DFT results

[PBEsol] ordered Ge0.25Si0.75O2 [#12], +1.6% biaxial strain in the (001) plane: maximum first-shell Ge–neighbour separation r_max = 1.906 Å, (001) out-of-plane strain = -1.525 %
[PBE0@PBE] Sn3S2Se4 [#12], +1.5% biaxial strain in the (100) plane: theoretical energy band gap = 1.79 eV